Calculated properties

* Zr2CSe MAX phase (space group P63/mmc, no. 194): SevenNet-0 (machine-learned potential) elastic constant C44 67.56 GPa, Poisson's ratio (Hill average) 0.280, longitudinal speed of sound in a polycrystal 5.767 km/s, transverse speed of sound in a polycrystal 3.189 km/s, elastic Debye temperature 413.8 K
* tetragonal Sr2HfRuO6 (space group P4/mmm, no. 123): SevenNet-0 (machine-learned potential) (remark: without LO-TO splitting) top optical phonon 755 cm-1
* hexagonal SrPbP (space group P-6m2, no. 187), under 4 GPa: DFT (PBE) lattice constant a 4.787 Å, lattice constant c 4.121 Å, density 6.616 g/cm³, mean distance to the nearest neighbour 2.991 Å, shortest distance from P to its first shell of neighbours 2.764 Å, longest distance from P to its first shell of neighbours 2.764 Å
* hexagonal SnGe (space group P63mc, no. 186), [0001] axis strained uniaxially by +2.4%: DFT (PBEsol) volume 29 Å³/atom
* cubic WCo2Al (space group Fm-3m, no. 225), moments aligned ferromagnetically: DFT (LDA) largest spin moment on one atom 0.648 μB
* orthorhombic InGa2P3 (space group C2221, no. 20): DFT (PBEsol) mean electron mass 0.10 m_e
* tetragonal CuYS2 (space group I-42d, no. 122): PET-MAD-S 1.6 (machine-learned potential) lowest optical phonon at the zone centre (negative if imaginary) 46.88 cm⁻¹
* monoclinic Cu2InGaO4 (space group C2/m, no. 12), [001] axis strained uniaxially by -2%: DFT (PBEsol) volume 12 Å³/atom
* monoclinic HfSnS2Se2 (space group Cm, no. 8), biaxial ε∥ = +2.4%, (001) plane: DFT (PBEsol) longest distance from S to its first shell of neighbours 2.725 Å, strain normal to the (001) plane -1.264 %
* rhombohedral LiScF4 (space group R-3m, no. 166): DFT (PBE) energy of formation -3.5 eV/atom
* AuPdNi2 (space group I-4m2): PET-OMat-S (machine-learned potential) elastic constant C44 62.22 GPa, Poisson's ratio (Hill average) 0.411
* orthorhombic In2NAs (space group Pmn21, no. 31): DFT (PBE) volume 22 Å³/atom